Simulation summary

| compound | space group | functional | electronic density of states near the Fermi level (within about 0.4 eV) [states/eV per atom] | spin polarisation in the vicinity of the Fermi level [%] | largest local magnetic moment (spin contribution) [Bohr magnetons] |
|---|---|---|---|---|---|
| CoPd5 | R32 | DFT-HSE06 | 0.627 | -49.63 | 2.597 |